Calculated properties

When the reaction Ge2H6(g) → GeH3* + GeH3* (dissociative adsorption; the two halves go to facing atoms of two dimer rows) at whichever two nearby dimer atoms give the lowest path (bare Si and bare Si) on clean Si(001)-2×1, strained by +1.5% in its plane (2.44 nm² cell) is calculated with transition-state theory on RPBE//r²SCAN+rVV10 (remark: r2SCAN+rVV10 missed its lab check on barriers; a barrierless path may exist; a spin crossing wasn't calculated; the path was followed in a higher electronic state), the base-10 logarithm of the per-site rate (s⁻¹, per free site) of barrier crossing from the gas at 1 Torr and 400 °C is -4.1, the base-10 logarithm of the per-site rate (s⁻¹, per free site) of barrier crossing from the gas at 1 Torr and 600 °C is -2.6, the base-10 logarithm of the per-site rate (s⁻¹, per free site) of barrier crossing from the gas at 1 Torr and 800 °C is -1.6 and the base-10 logarithm of the per-site rate (s⁻¹, per free site) of barrier crossing from the gas at 1 Torr and 1000 °C is -0.9.
We ran transition-state theory on HSE06-D3(BJ)//r²SCAN+rVV10 on the etch step (*O)SiF3 + COF2(g) → *OCOF + SiF4(g) (COF2 breaking the last Si-O back bond; once the site has reacted with 1 HF) on amorphous SiO₂ surface with 4.1 fluorine atoms per square nanometer (scission of the 1.61 Å bond at the Si with starting bonds Si-F 1.56, 1.57, 1.57 Å and Si-O 1.61 Å, in-plane cell area 1.45 nm²) (remark: r2SCAN+rVV10 missed its lab check on barriers; one patch of a glass that a learned potential made; one site of one small amorphous model; the surface is metastable, as it has a lower form) and found that its log10 reaction rate (s⁻¹ per free site, from gas, 1 Torr, 25 °C) is -21.8, its log10 reaction rate (s⁻¹ per free site, from gas, 1 Torr, 250 °C) is -12.4, its log10 reaction rate (s⁻¹ per free site, from gas, 1 Torr, 600 °C) is -7.2, its log10 k (k in s⁻¹, reaction from the adsorbed state, 25 °C) is -13.8 and its log10 k (k in s⁻¹, reaction from the adsorbed state, 250 °C) is -3.6.
We ran transition-state theory on r²SCAN+rVV10 on the reaction AsH3(g) → AsH2* + H* (dissociative adsorption) at two bonded surface atoms (bare Ge and bare Ge) on Si(110) with H termination away from the reaction site (1.25 nm² slab cell) (remark: this method missed its lab check on barriers) and found that its base-10 logarithm of the per-site rate (s⁻¹, per free site) of barrier crossing from the gas at 1 Torr and 400 °C is 2.6, its base-10 logarithm of the per-site rate (s⁻¹, per free site) of barrier crossing from the gas at 1 Torr and 600 °C is 2.6, its base-10 logarithm of the per-site rate (s⁻¹, per free site) of barrier crossing from the gas at 1 Torr and 800 °C is 2.7, its base-10 logarithm of the per-site rate (s⁻¹, per free site) of barrier crossing from the gas at 1 Torr and 1000 °C is 2.8, its log10 of the surface reaction rate constant in s⁻¹, starting from the adsorbed state, at 400 °C is 8.5 and its log10 of the surface reaction rate constant in s⁻¹, starting from the adsorbed state, at 600 °C is 9.5.
When the etch step (*Ge)3GeCl + HCl(g) → (*Ge)2GeCl2 + *GeH (HCl breaking the Ge-Ge back bond) on Ge(111) terminated with one Cl per outermost Ge atom (lateral cell area of 1.25 nm²) is calculated with transition-state theory on r²SCAN+rVV10 (remark: this method missed its lab check on barriers), the log10 of the rate per empty site in s⁻¹ for gas-phase reactant at 1 Torr crossing the barrier at 25 °C is -37.1, the log10 of the rate per empty site in s⁻¹ for gas-phase reactant at 1 Torr crossing the barrier at 250 °C is -20.1, the log10 of the rate per empty site in s⁻¹ for gas-phase reactant at 1 Torr crossing the barrier at 600 °C is -11.0 and the log10 of the surface reaction rate constant in s⁻¹ at 25 °C, from the adsorbed state is -30.8.